First-principles data

At the r2SCAN+rVV10 level, Al+Mo co-substituted ZrO2 with the tetragonal P42/nmc structure (cation-site fractions: 12.5% Al, 6.25% Mo) (stress-free, Zr26Al4Mo2O64 SQS supercell, one configuration) (remark: this method missed its lab check; the monoclinic phase is strongly distorted; the tetragonal cell is distorted, and is tetragonal only on average) shows an energy relative to the monoclinic phase of -12.3 meV per formula unit. According to r2SCAN+rVV10, La,P co-doped antipolar orthorhombic Pbca Hf0.5Zr0.5O2 with 9.38% La and 9.38% P on the cation sites (stress-free, Hf13Zr13La3P3O64 SQS supercell, one configuration) (remark: not checked against measurements) has an energy relative to the monoclinic phase of 20.5 meV per formula unit.